Calculated properties

Within scalar-relativistic Hartree-Fock, the Mg–Fe pair (neutral atoms, isolated) (lowest electronic state found, spin-unrestricted) (remark: unlike r2SCAN's) is found to have a N↑ − N↓ at 0.8 Å separation of 2, a N↑ − N↓ at 0.9 Å separation of 2, a N↑ − N↓ at 1.2 Å separation of 4, a N↑ − N↓ at 1.3 Å separation of 4, a N↑ − N↓ at 1.4 Å separation of 4 and a N↑ − N↓ at 2 Å separation of 6. the Σ5 (210) symmetric tilt grain boundary about the [001] axis in L12 Al3Sc, with Mn substituting for Al (2.68 solute atoms per nm²) was studied in DFT (r2SCAN), where its d_min(Mn-Al) equals 2.47 Å, its d_min(Mn-Sc) equals 3.05 Å, its Δδn (normal expansion, relative to clean GB) equals -0.13 Å and its Mn dopant magnetic moment equals 3.28 Bohr magnetons. Within TASK on r2SCAN geometries, InAs (space group F-43m) doped with 6.6×10²⁰ cm⁻³ Si occupying 3.7% of the As sublattice (periodic array of neutral dopants, at the undoped r2SCAN+rVV10 lattice, no spin-orbit coupling) (remark: not checked against measurements) is found to have a Fermi level position below the valence band maximum of 0.207 eV and an energy difference between the conduction band edge and the Fermi level (Ec − EF) of 0.847 eV. Within r2SCAN+rVV10, free-standing 2H-MoTe2 monolayer with an adsorbed Sb atom (remark: not checked against measurements) is found to have an uncharged defect formation energy with solid antimony as the reservoir of 2.39 eV. A Zn atom (bonded to 4 O; 3.56 Å from the defect) at an O vacancy (charge 0; the missing O was bonded to 4 Zn; nearest metals Zn at 1.4 Å, Zn at 1.7 Å, Zn at 2.1 Å, Zn at 2.5 Å and Zn at 3.6 Å) in In-Zn-O in the amorphous phase (In:Zn at. ratio 1:5) was studied in LAK on r2SCAN geometries (remark: such values missed their lab check; a learned potential made the glass), where its ⁶⁷Zn NMR quadrupolar coupling parameter C_Q equals 21.8 MHz. Within hybrid DFT (HSE06), a Ga-on-Ca substitution (Ga_Ca) in fluorite calcium fluoride (with the pure elements as reservoirs) (remark: not checked against measurements) is found to have a defect formation energy E^f for a mid-gap Fermi level of 5.21 eV, a stable charge state q at midgap EF of 1 e, a defect formation energy at the valence band maximum (q = +1) of 0.49 eV and a defect formation energy at the valence band maximum (q = -1) of 12.24 eV. the gas-phase dissociation BMeF → BF + CH3 was studied in r2SCAN-D4//ωB97X-D3(BJ) (remark: not checked against measurements), where its BDE(0 K) equals 2.36 eV. Within rev-vdW-DF2, the band of the Ge-H stretch of GeH bonded to two Ge (one mode per cell) at the reacting site after the step GeH3* → GeH* + H2(g) (at the two atoms of one dimer (Ge-GeH3 and Ge-H)) on Ge (001) (2×1 phase, H-capped elsewhere) (2.6 nm² cell) (remark: not checked against measurements; the product may have lower forms) is found to have an IR intensity per cell with the field normal to the surface of 12 km/mol. Within DFT-PBEsol, monoclinic ZrO2 (P21/c) alloyed with Ti at 6.25% of the metal sites (clamped to the polar phase's (111) plane at +1% biaxial strain, in its own lowest orientation, one quasi-random Zr30Ti2O64 cell) (remark: not checked against measurements) is found to have an εr^S (static, mean) of 23.6, a static κ normal to the film at fixed strain, with the long axis about 55° and the 2-fold axis about 55° off the film normal and the normal in the obtuse angle of 25.1, a mean optical dielectric constant of 5.65, a lowest principal static dielectric constant at constant strain of 19.5, an ε2^S (static, ε1^S ≤ ε2^S ≤ ε3^S, principal values) of 24.9 and a largest principal low-frequency dielectric constant, clamped (fixed strain) of 26.4. Within PBEsol + defect scattering theory, a Ni-on-Si substitution (Ni_Si) in zirconium disilicide (Cmcm) (the 4c Si site whose nearest neighbor is Si at 2.39 Å) (remark: not checked against measurements; may not be converged with the cell's size) is found to have a direction-averaged residual resistivity per atomic percent in the dilute limit of 30.8 μΩ cm per at.%. Within PBE0-D3(BJ)//ωB97X-D3(BJ), the gas-phase dissociative ionization e⁻ + SiBr(OMe)2 → Si(OMe)2 + Br⁺ + 2 e⁻ (remark: not checked against measurements) is found to have a thermochemical onset at 0 K of 13.99 eV. Within r2SCAN-D4/SMD//B3LYP-D4, the aqueous cleavage of the Si-O bond of Si(OH)2-O in the ring Si(OH)2O(Si(OH)2O)2 (a cluster model of strained SiO2) by OH⁻ (3 further explicit waters, etchant at 1 mol/L, associative path) (remark: this method missed its lab check) is found to have a Gibbs free energy of the reactant complex relative to the separated reactants at 25 °C of -44.9 kJ mol⁻¹, a Gibbs activation energy ΔG‡ of TS1 measured from the separate reactants (2 H transfers with formation of the Si-O bond, 25 °C) of 5.4 kJ mol⁻¹, a ΔG of the adduct intermediate with respect to the separate reactants at 25 °C of -18.9 kJ mol⁻¹, a G_rel(TS2) at 25 °C (Si–O bond rupture, isolated reactants = 0) of 6.5 kJ mol⁻¹ and a product-complex free energy at 25 °C, referenced to the free reactants of -39.1 kJ mol⁻¹.